Computed values

DD-RSH-CAM run on Cu2O (space group Pn-3m), interstitial H (remark: this charge state isn't settled) finished: distance between H and its nearest neighbor Cu in the +1 charge state = 1.78 Å, distance between H and its nearest neighbor Cu in the 0 charge state = 1.65 Å